Relaxed structures from a DFT study of C on Si's site near the interface of SiO2 on 4H-SiC(11-20)

They can include metastable forms and reference structures, such as a clean host or a free molecule. Learned potentials proposed many of the starting structures, and made any amorphous part.

A periodic cell (C81H4O57Si105), relaxed in HSE06:
247
Lattice="10.6618 0 0 0 10.0772 0 0.455 0.5969 26.1351" pbc="T T T"
Si 2.798 0.141 0.638
C 2.758 2.065 0.575
C 4.561 7.044 0.647
Si 6.355 7.59 0.638
C 6.442 9.494 0.608
Si 4.579 5.153 0.708
C 10.046 7.209 0.746
Si 8.134 0.214 0.815
C 8.074 2 0.818
Si 0.951 2.629 0.793
Si 6.402 2.644 0.779
C 0.934 4.521 0.81
C 6.355 4.532 0.765
Si 9.925 5.329 0.815
C 1.083 9.503 0.77
Si 1.172 7.657 0.904
Si 5.459 0.137 2.157
Si 3.676 2.647 2.187
Si 8.984 2.665 2.224
C 3.692 4.532 2.236
C 7.269 7.08 2.209
Si 3.727 7.693 2.248
C 3.68 9.598 2.2
Si 0.129 0.145 2.256
C 0.108 2.027 2.3
C 5.424 2.02 2.254
C 9.025 4.59 2.287
Si 1.919 5.144 2.305
Si 7.254 5.189 2.293
Si 9.054 7.739 2.258
C 9.039 9.599 2.283
C 1.989 7.015 2.378
C 2.786 2.039 3.749
C 6.361 9.596 3.725
Si 2.807 0.148 3.756
Si 8.135 0.176 3.786
C 8.129 2.064 3.819
Si 6.345 2.649 3.782
Si 1.01 2.656 3.813
C 1.022 4.539 3.83
C 6.349 4.547 3.798
Si 4.582 5.177 3.779
Si 9.912 5.186 3.819
C 4.616 7.078 3.773
C 9.925 7.081 3.799
Si 1.041 7.698 3.835
Si 6.383 7.712 3.757
C 1.038 9.586 3.784
Si 0.136 0.149 5.321
Si 5.469 0.149 5.283
C 0.126 2.039 5.347
C 5.459 2.041 5.322
Si 3.685 2.663 5.294
Si 9.012 2.672 5.34
C 3.692 4.555 5.316
C 9.022 4.56 5.346
Si 1.918 5.184 5.345
Si 7.247 5.186 5.326
C 7.258 7.084 5.304
Si 3.705 7.706 5.307
Si 9.03 7.712 5.324
C 3.695 9.594 5.297
C 9.019 9.6 5.321
C 1.929 7.078 5.355
C 2.796 2.046 6.837
C 4.591 7.084 6.841
Si 6.364 7.711 6.837
C 6.356 9.6 6.831
Si 2.803 10.229 6.837
Si 8.132 0.156 6.852
C 8.125 2.049 6.874
Si 1.02 2.669 6.871
Si 6.35 2.669 6.856
C 1.027 4.558 6.878
C 6.356 4.559 6.861
Si 4.583 5.189 6.85
Si 9.915 5.195 6.867
C 9.921 7.089 6.861
Si 1.034 7.711 6.872
C 1.026 9.599 6.859
C 5.458 2.05 8.395
C 10.789 2.052 8.414
Si 3.683 2.672 8.373
Si 9.014 2.677 8.4
C 3.694 4.561 8.389
C 9.024 4.566 8.397
Si 1.92 5.194 8.405
Si 7.25 5.196 8.39
C 1.926 7.09 8.402
C 7.255 7.09 8.376
Si 3.7 7.712 8.372
Si 9.03 7.717 8.388
C 3.689 9.6 8.376
C 9.018 9.604 8.388
Si 5.463 10.233 8.372
Si 10.794 10.236 8.393
C 2.787 2.049 9.902
C 8.119 2.055 9.933
Si 6.344 2.678 9.934
C 1.032 4.568 9.944
C 6.362 4.567 9.93
Si 4.588 5.194 9.92
Si 9.92 5.2 9.921
C 4.596 7.088 9.897
C 9.928 7.094 9.92
Si 1.036 7.721 9.929
Si 6.37 7.718 9.906
C 1.016 9.612 9.933
C 6.349 9.608 9.913
Si 2.793 10.233 9.912
Si 8.125 10.238 9.917
Si 1.015 2.68 9.951
Si 3.667 2.674 11.428
C 7.284 7.099 11.435
Si 3.707 7.707 11.421
C 3.68 9.597 11.45
Si 5.443 10.246 11.444
C 5.442 2.061 11.476
C 10.772 2.075 11.513
Si 9.002 2.686 11.46
C 3.698 4.557 11.457
C 9.036 4.574 11.452
Si 1.933 5.204 11.473
Si 7.26 5.202 11.456
C 1.934 7.098 11.458
Si 9.054 7.73 11.452
C 9.009 9.616 11.451
Si 10.783 10.253 11.469
C 2.732 2.032 12.908
C 4.653 7.033 12.893
Si 6.386 7.738 12.941
C 8.08 2.045 12.986
Si 6.327 2.685 13.027
C 1.082 4.62 13.046
C 6.379 4.569 13.012
Si 4.599 5.157 12.995
Si 9.953 5.231 12.959
C 9.959 7.112 12.995
Si 1.077 7.743 13.004
C 1 9.619 13.004
C 6.305 9.628 12.976
Si 2.766 10.23 12.979
Si 8.084 10.225 12.976
Si 1.015 2.722 13.06
Si 3.567 2.597 14.425
Si 8.971 2.736 14.422
Si 3.863 7.685 14.387
C 9.036 4.616 14.466
Si 7.285 5.305 14.485
C 2.079 7.21 14.527
C 7.264 7.165 14.49
Si 9.024 7.704 14.511
C 3.716 9.527 14.474
C 8.987 9.559 14.457
Si 10.694 10.221 14.499
C 5.353 2.047 14.554
C 10.714 2.042 14.589
C 3.724 4.5 14.581
Si 1.993 5.329 14.589
Si 5.443 10.229 14.557
H 8.494 9.935 15.36
H 2.875 2.09 15.626
O 4.764 7.28 15.726
O 6.431 5.016 15.849
O 0.96 5.064 15.817
O 9.701 6.929 15.838
O 3.058 9.487 15.781
O 6.201 9.483 15.813
O 8.432 2.356 15.941
O 5.476 2.696 15.851
Si 10.017 5.323 15.894
Si 1.784 8.421 15.943
O 0.56 9.474 15.851
O 0.312 2.439 15.983
Si 4.991 4.282 15.973
Si 6.298 7.841 15.95
Si 9.655 2.829 16.916
O 9.593 4.444 17.201
O 1.66 7.646 17.346
O 4.365 4.599 17.417
O 6.945 7.546 17.416
O 9.599 2.104 18.324
Si 1.705 7.85 18.939
Si 7.152 8.204 18.888
Si 4.557 4.325 18.983
O 8.585 8.97 18.976
O 5.827 9.112 19.127
O 3.283 8.068 19.238
O 4.095 2.838 19.33
O 0.61 8.987 19.324
O 6.115 4.456 19.381
O 3.659 10.469 19.58
O 1.356 6.539 19.834
Si 4.38 9.076 19.84
Si 9.284 2.196 19.895
O 3.678 5.339 19.851
Si 9.826 9.298 19.986
O 7.197 7.163 20.112
O 7.754 2.577 20.213
Si 3.354 1.781 20.262
O 1.774 2.085 20.302
O 9.675 0.753 20.455
O 10.185 3.294 20.66
Si 6.863 3.837 20.671
Si 2.437 5.775 20.775
Si 0.982 3.072 21.292
O 1.718 4.493 21.434
O 7.744 4.996 21.367
O 9.752 8.508 21.386
O 4.582 8.738 21.409
Si 7.163 6.491 21.571
O 3.842 1.738 21.797
O 5.772 3.427 21.774
O 3.013 6.688 21.983
O 5.644 6.452 22.128
Si 4.391 7.448 22.37
Si 5.042 2.326 22.684
O 8.048 7.213 22.71
O 0.884 2.398 22.778
Si 9.023 8.498 22.818
O 6.118 1.203 23.044
O 8.154 9.829 23.133
O 8.329 2.296 23.915
O 9.868 3.887 23.933
O 4.389 7.929 23.901
Si 7.356 0.849 24.002
O 4.439 2.954 24.02
O 10.133 8.331 23.981
C 8.649 3.521 24.111
Si 0.756 3.185 24.172
O 7.746 4.426 24.317
O 2.125 4.052 24.351
Si 3.556 3.679 25.141
Si 3.961 8.343 25.395
Si 10.292 9.008 25.441
O 6.598 10.593 25.399
O 4.27 5.088 25.536
Si 7.854 5.72 25.531
O 7.48 7.331 25.461
O 3.906 9.982 25.508
O 0.597 2.555 25.63
O 0.961 9.976 25.562
O 9.149 10.154 25.561
H 6.068 2.872 25.728
O 9.444 5.612 25.661
O 2.47 7.75 25.71
H 1.912 5.516 26.075

A periodic cell (C81H4O57Si105, charge -1, net moment 1 μB), relaxed in HSE06:
247
Lattice="10.6618 0 0 0 10.0772 0 0.455 0.5969 26.1351" pbc="T T T"
C 8.165 2.064 0.534
Si 2.802 0.162 0.647
C 2.837 2.085 0.605
C 6.359 4.63 0.644
Si 6.385 2.758 0.678
Si 4.574 5.198 0.673
Si 9.855 5.344 0.693
C 4.558 7.093 0.666
Si 6.346 7.675 0.702
C 6.422 9.554 0.67
Si 8.137 0.177 0.807
Si 1.04 2.617 0.807
C 0.894 4.52 0.762
C 10.049 7.21 0.757
C 1.088 9.501 0.782
Si 1.17 7.66 0.911
Si 9.044 2.725 2.132
Si 0.139 0.16 2.247
Si 5.457 0.182 2.168
C 5.495 2.073 2.211
Si 3.725 2.683 2.172
C 3.692 4.564 2.217
C 9.017 4.614 2.22
Si 7.239 5.22 2.21
C 7.272 7.106 2.239
Si 9.053 7.745 2.249
C 3.687 9.625 2.211
C 0.134 2.046 2.294
Si 1.902 5.158 2.266
Si 3.725 7.715 2.251
C 9.04 9.624 2.287
C 1.99 7.025 2.388
C 2.816 2.062 3.736
C 8.144 2.081 3.706
Si 6.363 2.69 3.747
C 6.363 9.621 3.731
Si 2.815 0.169 3.754
Si 8.136 0.187 3.778
Si 1.032 2.676 3.801
C 1.021 4.556 3.807
C 6.355 4.577 3.757
Si 4.582 5.202 3.757
Si 9.911 5.204 3.769
C 4.619 7.101 3.778
C 9.927 7.099 3.792
Si 1.045 7.711 3.83
Si 6.386 7.73 3.766
C 1.044 9.602 3.781
Si 0.145 0.162 5.313
Si 5.475 0.168 5.282
C 0.139 2.053 5.329
C 5.478 2.062 5.296
Si 3.699 2.682 5.282
Si 9.027 2.687 5.276
C 3.697 4.573 5.303
C 9.024 4.574 5.305
Si 1.921 5.199 5.325
Si 7.248 5.205 5.295
C 7.261 7.102 5.311
Si 3.709 7.721 5.306
Si 9.033 7.725 5.315
C 3.701 9.611 5.298
C 9.025 9.618 5.313
C 1.933 7.093 5.353
Si 2.81 0.163 6.835
Si 8.138 0.167 6.841
C 2.807 2.058 6.827
C 8.136 2.061 6.825
Si 6.36 2.683 6.836
C 6.364 4.573 6.84
Si 4.588 5.202 6.839
Si 9.917 5.203 6.84
C 4.596 7.096 6.841
Si 6.369 7.722 6.841
C 6.362 9.612 6.831
Si 1.028 2.681 6.858
C 1.031 4.569 6.861
C 9.924 7.099 6.852
Si 1.039 7.721 6.868
C 1.032 9.61 6.853
C 5.47 2.058 8.381
C 10.798 2.059 8.4
Si 3.692 2.679 8.366
Si 9.022 2.683 8.371
C 3.701 4.569 8.38
C 9.03 4.572 8.375
Si 1.925 5.2 8.393
Si 7.254 5.202 8.378
C 1.93 7.096 8.397
C 7.26 7.098 8.379
Si 3.706 7.718 8.373
Si 9.034 7.722 8.383
C 3.696 9.607 8.375
C 9.024 9.612 8.38
Si 5.471 10.24 8.373
Si 10.801 10.242 8.388
C 2.797 2.051 9.895
C 8.128 2.058 9.909
Si 1.022 2.682 9.943
Si 6.352 2.68 9.927
C 1.038 4.57 9.933
C 6.37 4.569 9.921
Si 4.594 5.196 9.918
Si 9.925 5.202 9.908
C 4.601 7.09 9.898
C 9.932 7.097 9.915
Si 1.042 7.722 9.928
Si 6.376 7.719 9.916
C 1.023 9.614 9.927
C 6.355 9.61 9.916
Si 2.802 10.235 9.913
Si 8.132 10.24 9.912
Si 3.676 2.671 11.427
Si 9.01 2.683 11.447
C 9.043 4.572 11.44
C 7.288 7.097 11.447
Si 3.715 7.703 11.429
C 9.016 9.614 11.446
C 5.452 2.057 11.473
C 10.781 2.073 11.502
C 3.706 4.554 11.454
Si 1.939 5.202 11.468
Si 7.264 5.199 11.457
C 1.939 7.095 11.454
Si 9.059 7.727 11.453
C 3.688 9.593 11.451
Si 5.452 10.241 11.455
Si 10.792 10.25 11.467
C 2.742 2.024 12.904
C 4.66 7.024 12.899
C 8.089 2.038 12.972
Si 6.336 2.676 13.033
C 1.089 4.614 13.037
C 6.386 4.561 13.01
Si 4.606 5.147 13.004
Si 9.957 5.226 12.955
C 9.961 7.108 12.993
Si 1.083 7.735 13.006
Si 6.394 7.727 12.97
C 1.008 9.612 12.999
C 6.313 9.619 12.989
Si 2.777 10.221 12.986
Si 8.09 10.218 12.978
Si 1.024 2.715 13.053
Si 3.579 2.581 14.429
Si 8.982 2.729 14.412
Si 3.873 7.669 14.403
C 9.043 4.608 14.456
Si 7.287 5.292 14.496
C 2.087 7.197 14.521
C 7.261 7.151 14.528
Si 9.021 7.693 14.522
C 3.725 9.512 14.483
C 8.993 9.55 14.456
Si 10.702 10.209 14.499
C 5.366 2.024 14.565
C 10.723 2.031 14.577
C 3.732 4.483 14.586
Si 2.002 5.317 14.587
Si 5.46 10.198 14.591
H 8.498 9.925 15.359
H 2.875 2.065 15.618
O 4.76 7.25 15.738
O 0.966 5.046 15.806
O 6.431 4.973 15.847
O 9.719 6.918 15.831
O 6.204 9.44 15.846
O 0.569 9.456 15.842
O 3.061 9.469 15.784
O 8.439 2.344 15.921
O 5.461 2.666 15.864
Si 10.024 5.311 15.892
O 0.318 2.433 15.964
Si 4.986 4.256 16.007
Si 1.79 8.397 15.952
Si 6.296 7.793 16.05
Si 9.66 2.813 16.91
O 9.594 4.429 17.186
O 1.668 7.596 17.33
O 4.352 4.555 17.442
O 6.881 7.423 17.511
O 9.624 2.077 18.299
Si 1.671 7.821 18.934
Si 4.521 4.321 19.036
Si 7.085 7.921 19.112
O 8.54 8.693 19.101
O 3.218 8.119 19.248
O 0.55 8.942 19.247
O 5.818 8.963 19.201
O 3.913 2.894 19.408
O 6.084 4.377 19.389
O 3.785 10.494 19.626
O 1.325 6.499 19.811
Si 9.255 2.139 19.87
O 3.68 5.409 19.853
Si 4.376 9.036 19.893
Si 9.791 9.194 19.995
O 7.734 2.551 20.139
Si 3.323 1.745 20.345
O 7.04 6.94 20.343
O 9.569 0.665 20.368
O 1.722 1.919 20.431
O 10.171 3.21 20.648
Si 6.876 3.805 20.684
Si 2.4 5.744 20.775
Si 0.94 3.003 21.337
O 1.724 4.409 21.375
O 7.767 4.883 21.448
O 9.935 8.55 21.461
O 4.486 8.686 21.462
O 5.759 3.329 21.738
O 3.802 1.713 21.885
O 2.894 6.661 22.014
Si 7.108 6.239 22.105
O 5.476 6.321 22.215
Si 4.305 7.383 22.399
O 7.952 7.502 22.639
Si 5.054 2.285 22.712
Si 9.06 8.601 22.807
O 0.777 2.425 22.85
O 6.086 1.131 23.101
O 8.282 9.972 23.16
O 7.228 5.54 23.817
O 4.324 7.926 23.919
O 4.477 2.975 24.042
O 10.138 8.323 23.999
Si 7.34 0.836 24.067
O 8.132 2.248 24.294
Si 0.73 3.078 24.314
O 2.1 3.988 24.407
O 9.86 3.608 24.548
Si 3.564 3.69 25.134
C 8.829 2.985 25.179
Si 7.708 5.984 25.252
Si 3.951 8.365 25.399
Si 10.302 8.976 25.446
O 6.534 10.487 25.442
O 4.214 5.125 25.544
O 7.513 7.622 25.524
O 3.876 10.002 25.513
O 9.299 5.752 25.58
O 0.991 9.916 25.574
O 9.181 10.138 25.609
O 0.84 2.31 25.73
H 6.075 2.867 25.669
O 2.479 7.735 25.746
H 1.898 5.502 26.037

A periodic cell (C81H4O57Si105, charge -1, net moment 1 μB), relaxed in HSE06:
247
Lattice="10.6618 0 0 0 10.0772 0 0.455 0.5969 26.1351" pbc="T T T"
Si 2.799 0.143 0.634
C 2.752 2.064 0.573
C 4.566 7.038 0.649
Si 6.365 7.584 0.622
C 6.442 9.488 0.595
Si 4.59 5.144 0.703
Si 8.131 0.199 0.824
Si 0.939 2.625 0.779
Si 6.408 2.65 0.767
C 0.934 4.519 0.825
C 6.364 4.534 0.765
Si 9.922 5.319 0.818
C 10.055 7.202 0.755
C 1.087 9.496 0.77
C 8.055 1.968 0.88
Si 1.175 7.651 0.906
Si 5.468 0.137 2.143
Si 3.674 2.644 2.177
Si 8.987 2.659 2.237
C 3.695 4.529 2.239
C 7.273 7.078 2.21
Si 3.733 7.691 2.242
C 3.684 9.597 2.2
Si 0.128 0.141 2.251
C 0.111 2.023 2.305
C 5.42 2.02 2.251
C 9.027 4.584 2.3
Si 1.922 5.141 2.305
Si 7.255 5.185 2.281
Si 9.059 7.732 2.258
C 9.045 9.588 2.296
C 1.995 7.012 2.384
Si 6.389 7.71 3.749
C 6.364 9.595 3.725
Si 2.811 0.146 3.75
Si 8.138 0.175 3.783
C 2.789 2.037 3.752
C 8.131 2.062 3.838
Si 6.347 2.647 3.773
Si 1.013 2.652 3.81
C 1.026 4.536 3.836
C 6.353 4.545 3.801
Si 4.587 5.174 3.773
Si 9.915 5.181 3.82
C 4.621 7.076 3.774
C 9.93 7.076 3.807
Si 1.045 7.695 3.833
C 1.043 9.583 3.786
Si 0.139 0.147 5.318
Si 5.473 0.148 5.277
C 5.462 2.04 5.323
Si 3.689 2.662 5.289
Si 9.015 2.67 5.346
C 3.696 4.554 5.319
Si 1.922 5.181 5.343
Si 7.25 5.184 5.322
C 7.262 7.083 5.306
Si 3.71 7.704 5.302
Si 9.034 7.711 5.322
C 3.699 9.592 5.298
C 9.023 9.598 5.328
C 0.13 2.037 5.352
C 9.025 4.558 5.355
C 1.934 7.077 5.359
C 2.8 2.045 6.84
Si 4.588 5.188 6.847
C 4.596 7.083 6.843
Si 6.369 7.71 6.833
C 6.359 9.599 6.833
Si 2.807 10.228 6.833
C 8.128 2.047 6.885
Si 1.024 2.668 6.869
Si 6.353 2.667 6.853
C 1.031 4.557 6.882
C 6.361 4.558 6.864
Si 9.919 5.194 6.867
C 9.925 7.088 6.865
Si 1.039 7.71 6.87
C 1.031 9.598 6.861
Si 8.136 10.232 6.851
C 5.462 2.05 8.398
C 10.793 2.052 8.418
Si 3.686 2.671 8.371
Si 9.017 2.676 8.402
C 3.698 4.561 8.391
C 9.029 4.565 8.402
Si 1.924 5.194 8.403
Si 7.254 5.195 8.388
C 1.93 7.089 8.405
C 7.26 7.09 8.378
Si 3.705 7.711 8.369
Si 9.034 7.716 8.387
C 3.693 9.6 8.378
C 9.022 9.603 8.392
Si 5.468 10.232 8.369
Si 10.798 10.236 8.391
C 2.792 2.049 9.905
C 8.122 2.056 9.939
Si 6.348 2.678 9.933
C 1.037 4.568 9.947
C 6.367 4.567 9.932
Si 4.592 5.194 9.919
Si 9.924 5.2 9.921
C 4.601 7.088 9.898
C 9.932 7.095 9.923
Si 1.041 7.721 9.928
Si 6.375 7.718 9.905
C 1.02 9.612 9.935
C 6.353 9.608 9.915
Si 2.798 10.233 9.91
Si 8.129 10.238 9.917
Si 1.019 2.68 9.951
Si 3.671 2.675 11.428
C 7.289 7.099 11.437
Si 3.712 7.707 11.421
Si 5.447 10.247 11.443
C 5.446 2.061 11.478
C 10.776 2.075 11.516
Si 9.006 2.686 11.462
C 3.703 4.557 11.458
C 9.04 4.574 11.455
Si 1.937 5.205 11.473
Si 7.264 5.203 11.456
C 1.938 7.099 11.46
Si 9.059 7.731 11.452
C 3.684 9.598 11.451
C 9.013 9.617 11.454
Si 10.788 10.253 11.469
C 2.736 2.034 12.91
C 4.658 7.034 12.893
Si 6.391 7.739 12.941
C 8.085 2.046 12.991
Si 6.332 2.687 13.028
C 1.087 4.621 13.047
C 6.384 4.57 13.012
Si 4.604 5.157 12.996
Si 9.957 5.232 12.96
C 9.963 7.113 12.996
Si 1.082 7.744 13.004
C 1.004 9.62 13.004
C 6.309 9.629 12.976
Si 2.77 10.231 12.979
Si 8.088 10.226 12.978
Si 1.018 2.723 13.061
Si 3.571 2.6 14.426
Si 8.976 2.737 14.429
Si 3.867 7.687 14.387
C 9.041 4.617 14.466
Si 7.289 5.306 14.485
C 2.084 7.212 14.527
C 7.268 7.167 14.491
Si 9.028 7.705 14.512
C 3.718 9.528 14.474
C 8.992 9.56 14.458
Si 10.699 10.223 14.499
C 5.357 2.049 14.555
C 10.719 2.044 14.592
C 3.729 4.502 14.582
Si 1.998 5.331 14.589
Si 5.446 10.23 14.557
H 8.5 9.935 15.363
H 2.88 2.092 15.628
O 4.769 7.282 15.724
O 6.436 5.015 15.846
O 0.965 5.065 15.815
O 9.706 6.931 15.836
O 0.566 9.475 15.849
O 3.062 9.488 15.781
O 6.205 9.485 15.81
O 8.442 2.358 15.947
O 5.479 2.696 15.852
Si 10.021 5.324 15.895
Si 1.789 8.42 15.948
O 0.319 2.441 15.983
Si 4.995 4.284 15.98
Si 6.303 7.843 15.956
Si 9.665 2.829 16.928
O 9.598 4.447 17.199
O 1.657 7.641 17.343
O 4.371 4.609 17.417
O 6.949 7.548 17.415
O 9.62 2.112 18.333
Si 1.697 7.845 18.943
Si 7.142 8.202 18.899
Si 4.552 4.325 18.99
O 8.576 8.964 18.983
O 5.815 9.111 19.112
O 3.271 8.084 19.229
O 4.032 2.852 19.306
O 0.593 8.972 19.318
O 6.109 4.416 19.38
O 3.668 10.48 19.573
O 3.694 5.367 19.843
O 1.358 6.526 19.824
Si 4.374 9.083 19.841
Si 9.297 2.202 19.912
Si 9.817 9.293 20
O 7.167 7.158 20.111
O 7.762 2.575 20.193
Si 3.325 1.785 20.258
O 1.742 2.059 20.296
O 9.679 0.75 20.449
O 10.196 3.293 20.675
Si 6.868 3.82 20.685
Si 2.44 5.766 20.773
Si 0.987 3.05 21.323
O 7.738 5.004 21.337
O 1.745 4.47 21.41
O 9.747 8.515 21.401
O 4.573 8.731 21.403
Si 7.15 6.485 21.58
O 3.811 1.759 21.786
O 5.775 3.388 21.769
O 2.998 6.693 21.977
O 5.623 6.438 22.118
Si 4.382 7.443 22.369
Si 5.025 2.304 22.688
O 8.009 7.258 22.695
O 0.956 2.384 22.8
Si 8.995 8.531 22.832
O 6.023 1.118 23.051
O 8.153 9.867 23.146
O 8.152 2.364 23.808
O 9.87 3.866 23.803
O 4.378 7.923 23.899
Si 7.341 0.93 23.98
O 4.417 2.966 24.008
O 10.116 8.329 23.984
Si 0.684 3.228 24.165
O 7.726 4.599 24.217
C 8.632 3.539 24.304
O 2.093 4.073 24.373
Si 3.526 3.688 25.126
Si 3.966 8.337 25.398
Si 10.297 8.998 25.444
O 6.607 10.597 25.394
O 4.26 5.085 25.543
Si 7.849 5.697 25.476
O 7.481 7.328 25.459
O 3.907 9.974 25.512
O 0.577 2.568 25.632
O 0.981 9.954 25.558
O 9.175 10.146 25.593
H 6.076 2.879 25.716
O 9.445 5.607 25.68
O 2.478 7.738 25.719
H 1.903 5.512 26.084

A periodic cell (C81H4O57Si105, charge -2), relaxed in HSE06:
247
Lattice="10.6618 0 0 0 10.0772 0 0.455 0.5969 26.1351" pbc="T T T"
C 2.76 2.07 0.605
C 6.401 9.535 0.639
Si 2.766 0.159 0.659
Si 6.407 2.697 0.738
C 6.323 4.588 0.748
Si 4.539 5.159 0.683
Si 9.838 5.308 0.734
C 4.529 7.066 0.652
C 10.006 7.198 0.734
Si 6.32 7.657 0.697
Si 8.103 0.231 0.821
Si 0.952 2.644 0.797
C 0.88 4.535 0.79
C 1.053 9.506 0.793
C 8.052 2.003 0.855
Si 1.132 7.657 0.899
Si 5.434 0.183 2.154
C 5.414 2.064 2.245
Si 3.664 2.669 2.18
Si 8.971 2.683 2.224
C 3.653 4.554 2.233
C 7.241 7.105 2.247
Si 3.697 7.709 2.243
Si 9.028 7.747 2.248
C 3.659 9.617 2.216
Si 0.104 0.169 2.259
C 0.097 2.05 2.321
C 8.988 4.607 2.271
Si 1.875 5.161 2.281
Si 7.215 5.211 2.269
C 9.019 9.61 2.29
C 1.958 7.03 2.382
C 6.338 9.623 3.73
Si 2.786 0.168 3.758
Si 8.115 0.197 3.779
C 2.772 2.06 3.759
C 8.113 2.084 3.831
Si 0.993 2.674 3.815
Si 6.329 2.675 3.769
C 0.995 4.558 3.826
C 6.323 4.57 3.797
Si 4.554 5.196 3.764
Si 9.884 5.203 3.794
C 4.59 7.098 3.777
C 9.903 7.098 3.8
Si 1.017 7.716 3.829
Si 6.359 7.736 3.767
C 1.018 9.604 3.793
Si 0.117 0.168 5.32
Si 5.451 0.172 5.279
C 5.442 2.063 5.322
Si 3.668 2.683 5.29
Si 8.995 2.691 5.338
C 3.67 4.575 5.316
C 9.001 4.58 5.34
Si 1.896 5.202 5.333
Si 7.224 5.207 5.314
C 7.238 7.105 5.315
Si 3.685 7.724 5.302
Si 9.011 7.731 5.316
C 3.677 9.613 5.304
C 9.001 9.619 5.325
C 0.11 2.058 5.358
C 1.91 7.097 5.356
Si 2.787 0.17 6.835
Si 8.116 0.175 6.849
C 2.781 2.065 6.842
Si 4.566 5.207 6.842
C 4.574 7.102 6.841
Si 6.348 7.73 6.836
C 6.339 9.619 6.833
C 8.109 2.067 6.881
Si 1.005 2.687 6.871
Si 6.334 2.687 6.85
C 1.01 4.577 6.876
C 6.34 4.578 6.859
Si 9.897 5.213 6.855
C 9.905 7.107 6.859
Si 1.018 7.729 6.867
C 1.011 9.617 6.863
C 5.444 2.068 8.395
C 10.775 2.07 8.419
Si 3.669 2.689 8.371
Si 9 2.694 8.399
C 3.68 4.579 8.388
C 9.011 4.583 8.393
Si 1.906 5.211 8.398
Si 7.236 5.212 8.382
C 1.912 7.107 8.4
C 7.242 7.108 8.375
Si 3.687 7.728 8.367
Si 9.017 7.733 8.382
C 3.675 9.617 8.377
C 9.005 9.621 8.389
Si 5.45 10.251 8.368
Si 10.78 10.253 8.392
C 2.776 2.064 9.904
C 8.108 2.071 9.936
Si 6.333 2.693 9.931
C 1.022 4.583 9.942
C 6.352 4.582 9.924
Si 4.577 5.21 9.917
Si 9.909 5.216 9.915
C 4.586 7.104 9.892
C 9.918 7.11 9.915
Si 1.026 7.736 9.926
Si 6.36 7.734 9.901
C 1.005 9.628 9.933
C 6.337 9.624 9.909
Si 2.782 10.249 9.91
Si 8.114 10.254 9.916
Si 1.004 2.695 9.952
Si 3.659 2.689 11.429
C 9.029 4.588 11.447
Si 7.252 5.217 11.448
C 7.277 7.113 11.424
Si 3.7 7.721 11.418
Si 9.047 7.743 11.448
C 3.671 9.612 11.445
C 9.001 9.63 11.449
Si 5.435 10.26 11.44
C 5.434 2.075 11.473
C 10.763 2.089 11.515
Si 8.993 2.7 11.462
C 3.691 4.571 11.456
Si 1.926 5.218 11.47
C 1.926 7.112 11.452
Si 10.774 10.267 11.47
C 2.725 2.047 12.908
C 4.649 7.046 12.883
Si 6.383 7.749 12.934
C 8.076 2.058 12.989
Si 6.322 2.699 13.024
C 1.08 4.633 13.041
C 6.375 4.581 12.998
Si 4.596 5.17 12.999
Si 9.95 5.244 12.956
C 9.955 7.125 12.985
Si 1.074 7.755 13.002
C 0.993 9.631 13.001
C 6.3 9.64 12.964
Si 2.759 10.243 12.976
Si 8.077 10.237 12.978
Si 1.008 2.734 13.063
Si 3.566 2.611 14.427
Si 8.969 2.747 14.431
Si 3.865 7.697 14.383
C 5.349 2.055 14.545
C 9.036 4.626 14.456
Si 7.286 5.319 14.47
C 2.081 7.22 14.516
C 7.26 7.175 14.467
Si 9.016 7.712 14.508
C 3.709 9.539 14.462
C 8.983 9.568 14.455
Si 10.692 10.227 14.505
C 10.712 2.05 14.593
C 3.726 4.511 14.589
Si 1.995 5.342 14.589
Si 5.438 10.235 14.55
H 8.489 9.934 15.363
H 2.871 2.097 15.623
O 4.771 7.29 15.705
O 5.466 2.688 15.846
O 6.443 4.999 15.82
O 0.958 5.068 15.806
O 9.713 6.937 15.815
O 0.563 9.469 15.845
O 3.055 9.5 15.767
O 6.2 9.492 15.788
O 8.435 2.366 15.945
Si 10.014 5.331 15.894
O 0.31 2.446 15.982
Si 5.005 4.282 15.994
Si 6.312 7.848 15.962
Si 1.793 8.42 15.951
Si 9.656 2.833 16.937
O 9.593 4.451 17.19
O 7.009 7.507 17.346
O 1.704 7.619 17.328
O 4.435 4.593 17.449
O 9.624 2.113 18.335
Si 1.773 7.788 18.941
Si 4.675 4.277 19.02
Si 7.191 7.97 18.955
O 8.634 8.819 18.959
O 5.909 9.029 19.056
O 3.343 8.03 19.21
O 4.14 2.798 19.297
O 0.655 8.89 19.323
O 6.237 4.309 19.375
O 3.8 10.404 19.566
O 1.46 6.436 19.78
Si 4.503 8.987 19.812
Si 9.351 2.123 19.93
O 3.826 5.312 19.889
Si 9.841 9.175 19.963
O 7.137 6.902 20.052
Si 3.432 1.708 20.224
O 1.848 1.998 20.206
O 7.838 2.511 20.283
O 9.724 0.65 20.395
O 10.292 3.182 20.694
Si 6.937 3.776 20.73
Si 2.534 5.706 20.763
Si 1.116 2.962 21.273
O 1.841 4.396 21.376
O 9.828 8.447 21.397
O 4.662 8.64 21.386
O 7.786 4.835 21.575
O 3.851 1.685 21.781
O 5.768 3.339 21.752
O 3.038 6.654 21.975
O 5.621 6.335 22.325
Si 4.427 7.397 22.386
Si 7.168 5.948 22.562
O 1.138 2.25 22.722
Si 5.042 2.261 22.689
O 8.158 7.162 22.816
Si 9.069 8.449 22.803
O 6.067 1.095 23.064
O 8.134 9.73 23.115
O 9.839 3.699 23.791
O 8.204 2.21 23.885
C 9.468 2.457 23.947
O 4.34 7.979 23.894
Si 7.341 0.743 23.985
O 4.446 2.922 24.023
O 10.195 8.375 23.973
O 7.146 5.279 24.073
Si 0.687 2.897 24.152
O 2.059 3.886 24.384
Si 3.511 3.64 25.113
Si 7.719 5.875 25.441
Si 3.933 8.369 25.39
Si 10.264 9.017 25.439
O 6.561 10.553 25.407
O 4.194 5.071 25.544
O 3.864 10.005 25.527
O 9.313 5.582 25.608
O 7.519 7.521 25.559
O 0.937 9.978 25.591
O 9.104 10.135 25.586
O 0.627 2.477 25.725
H 6.087 2.894 25.692
O 2.448 7.76 25.72
H 1.865 5.501 26.044
